Simulation summary

At the r2SCAN+rVV10 level, SrCo2As2 (space group I4/mmm) shows a net magnetization of 0.29 μB/atom.